Calculated properties

Q: What does ωB97M-V/SMD//B3LYP-D4 give for the transition state in the aqueous oxidation of the Ge-H bond of Ge(GeH3)3-H (a cluster model of germanium) by H2O2 with HCl (3 further explicit waters, etchant at 1 mol/L, its parts already together, one-step oxidation; at this point: Ge-O forms, H-O forms, Ge-H breaks and O-O breaks)?
A: The Ge-H Wiberg bond order (bond to the leaving group) is 0.73, the IAO-derived charge of the germanium center is 0.07 e, the charge of the departing H atom in the intrinsic atomic orbital basis is 0.00 e and the Ge-O Wiberg bond order (forming bond) is 0.10.

Q: What does ωB97M-V/SMD//B3LYP-D4 give for the transition state in the aqueous oxidation of the Ge-H bond of Ge(SiH3)3-H (a cluster model of SiGe) by ClO⁻ (3 further explicit waters, etchant at 1 mol/L, one-step oxidation; at this point: Ge-O forms, H-O forms, Ge-H breaks and O-Cl breaks)?
A: The Ge-H Wiberg bond order (bond to the leaving group) is 0.65, the IAO-derived charge of the germanium center is -0.11 e, the charge of the departing H atom in the intrinsic atomic orbital basis is 0.07 e and the Ge-O Wiberg bond order (forming bond) is 0.12.

Q: What does ωB97M-V/SMD//B3LYP-D4 give for the transition state in the aqueous oxidation of the Ge-H bond of GeH3-H by ClO⁻ (3 further explicit waters, etchant at 1 mol/L, one-step oxidation; at this point: Ge-O forms, H-O forms, Ge-H breaks and O-Cl breaks)?
A: The Ge-H Wiberg bond order (bond to the leaving group) is 0.62, the IAO-derived charge of the germanium center is 0.41 e, the charge of the departing H atom in the intrinsic atomic orbital basis is 0.06 e and the Ge-O Wiberg bond order (forming bond) is 0.16.